{"formula": "CaPtSn", "sg": "Pnma", "xc": "r²SCAN, from the Fermi surface", "mean plasma frequency [eV]": 3.87}
{"formula": "LuMoC2", "sg": "Pnma", "xc": "r²SCAN", "net magnetic moment μ [μB per atom]": 0.0}
{"formula": "BaHfN2", "sg": "P4/nmm", "xc": "r²SCAN+rVV10", "formation energy per atom [eV per atom]": -1.6}
{"formula": "NbAuAl", "sg": "P63/mmc", "xc": "r²SCAN+rVV10", "ρ_calc [g/cc]": 10.59, "signed distance to the hull of all other phases (positive above) [meV/atom]": 10, "cohesion energy [eV per atom]": 5.09, "density of states at the Fermi level [per eV per atom]": 0.58}
{"formula": "TcO3F (technetium trioxide fluoride)", "sg": "P21/c", "xc": "r²SCAN+rVV10 with independent particles and HSE06's gap", "independent-particle electronic dielectric constant": 4.02, "νd": 19.2, "polarization anisotropy of the absorption onset [eV]": 0.32, "maximum theoretical power conversion efficiency (PCE) of a solar absorber layer 500 nm thick [%]": 0.0, "abs. coeff. (589 nm) [per μm]": 0.00}
{"formula": "La5Y", "sg": "P63/mmc", "xc": "r²SCAN", "V/N [Å3/atom]": 36}
{"formula": "3R-Ta2CS2", "sg": "R-3m", "xc": "r²SCAN+rVV10", "ρ_calc [g/cc]": 9.12, "signed distance to the hull of all other phases (positive above) [meV/atom]": -41, "cohesion energy [eV per atom]": 7.15, "density of states at the Fermi level [per eV per atom]": 0.28}
{"formula": "Li2NiN", "sg": "P6/mmm", "xc": "r²SCAN", "remark": "the magnetic order is undecided", "Fermi-level spin polarization magnitude [%]": 4, "min(E_non-FM) − EFM [meV per magnetic atom]": 0.0}
{"formula": "ThTeS", "sg": "Pnma", "xc": "HSE06", "calculated smallest direct gap [eV]": 0.71}
{"formula": "NaMgH3", "sg": "Pnma", "xc": "r²SCAN+rVV10", "net magnetic moment μ [μB per atom]": 0.0}
{"formula": "GaGeS", "sg": "R-3m", "xc": "r²SCAN+rVV10, averaged at 300 K", "average effective mass of holes [m_e]": 0.39}
{"formula": "RbScP2O7", "sg": "R3m", "xc": "r²SCAN", "phonon frequency ω of the strongest Raman-active mode with ω > 50 cm⁻¹ [cm⁻¹]": 1104, "Raman efficiency of the most intense line above 50 cm⁻¹ [10⁻⁹ per cm and steradian]": 62.9, "total Raman dS/dΩ (non-LO modes with ω > 50 cm⁻¹) [10⁻⁹ per cm and steradian]": 178.7, "contribution of the strongest Raman mode to the total peak area above 50 cm⁻¹ (without longitudinal optical modes) [%]": 35}
{"formula": "delta-tantalum(III) nitride", "sg": "Fm-3m", "xc": "r²SCAN, from the optical spectrum", "Drude plasma frequency [eV]": 10.99}
{"formula": "NaAlBr4 (sodium aluminum bromide)", "sg": "Cmcm", "xc": "r²SCAN+rVV10", "V/N [Å3/atom]": 32}
{"formula": "MgZr2CF4", "sg": "R-3m", "xc": "r²SCAN+rVV10", "formation energy per atom [eV per atom]": -3.0}
{"formula": "NH4GaF4", "sg": "I-4c2", "xc": "r²SCAN+D4", "V/N [Å3/atom]": 9}
{"formula": "TlPt2S3", "sg": "P-3m1", "xc": "HSE06", "calculated smallest direct gap [eV]": 1.58}
{"formula": "layered perovskite Rb2MgF4", "xc": "r²SCAN", "pressure coefficient of the mean refractive index [10⁻³ per GPa]": 5.94, "largest stress-optical coefficient [per TPa]": 1.01, "maximum acousto-optical figure of merit n⁶p²/(ρv³) for longitudinal sound waves [10⁻¹⁵ s³/kg]": 1.51, "Brillouin figure (n⁷p²/ρv)_max [10⁻⁹ m² s/kg]": 30.3}
{"formula": "BaAu", "sg": "Cmcm", "xc": "PBEsol", "bulk resistivity at room temperature [uOhm cm]": 22}
{"formula": "CsNbO3 (cesium metaniobate)", "sg": "Pbcm", "xc": "r²SCAN", "highest zone-centre vibrational wavenumber excluding the longitudinal-optical (LO) shift [cm⁻¹]": 914, "wavenumber of the most intense Raman band in the 120–400 cm⁻¹ region [cm⁻¹]": 188, "absolute Raman efficiency of the dominant line in the 120–400 cm⁻¹ window [10⁻⁹ per cm and steradian]": 83.6, "total Raman dS/dΩ (non-LO modes, 120–400 cm⁻¹) [10⁻⁹ per cm and steradian]": 235.5, "integrated intensity of the strongest Raman peak between 120 and 400 cm⁻¹ relative to the whole spectrum [%]": 16}
{"formula": "K4TaSe4F", "sg": "P-43m", "case": "gap: G0W0, wavelength: 589, thickness: 500", "xc": "r²SCAN", "calculated Kane energy at the minimum direct band gap [eV]": 1.27}
{"formula": "BaAgAu", "sg": "P-6m2", "xc": "isotropic Eliashberg theory in PBEsol", "Tc (isotropic Migdal–Eliashberg) [K]": 0.0}
{"formula": "Th2ZnSi3", "sg": "P-6m2", "xc": "r²SCAN", "formation energy per atom [eV per atom]": -0.7}
{"formula": "Ti2COF", "sg": "P3m1", "xc": "r²SCAN+rVV10", "planar-surface αs [%]": 63, "localised surface plasmon Q factor (−ε1/ε2) for 633 nm light": 0.00, "optical reflectance for 633 nm light [%]": 35, "ΔR between polarizations at 633 nm [points]": 25}